Computed values

compound, symmetry, functional, result
BiK₂IO₆, "Fm3̄m, cubic", r2SCAN, highest NQR line (O) 3.08 MHz
Cs2KMoCl6, Fm-3m, r2SCAN+U+rVV10, highest NQR line (Cl) 9.68 MHz
InScCs₂I₆, "Fm3̄m, cubic", r2SCAN+rVV10, highest NQR line (I) 117 MHz
Cs2NaCmI6, Fm-3m, r2SCAN+rVV10, highest NQR line (I) 56.2 MHz
CeLiCs₂I₆, "Fm3̄m, cubic", r2SCAN+U, highest NQR line (I) 61.9 MHz
InLaFr₂Cl₆, "Fm3̄m, cubic", r2SCAN+rVV10, highest NQR line (Cl) 1.94 MHz
AgCeFr₂I₆, "Fm3̄m, cubic", r2SCAN+U, highest NQR line (I) 92.6 MHz
InZnCu₂S₄, "I4̄2m, tetragonal", r2SCAN, highest NQR line (S) 3.68 MHz